Crystal, Symmetry, Method, Result
K2ZnGeO4, Pca21, "the study of doping limits (r²SCAN, against HSE06's band edges)", p-type doping limit relative to the valence band maximum 1.01 eV; EC − EF at the n-type doping limit 0.33 eV
Li4FeW2SbO12, P1, r²SCAN+U, formation enthalpy -2.12 eV atom⁻¹
CaSiP₂, P4₁2₁2, DD-RSH-CAM, calculated electronic band gap 1.80 eV
ordered Hf₀.₅Zr₀.₅Ge₂, Amm2, DFT-r2SCAN, bulk elastic modulus 119 GPa